When ZrHfGe2O8 (Immm) (at 5 GPa) is calculated with SG4, the min. optical phonon freq. at Γ (imag. as negative) is -66.40 cm^-1.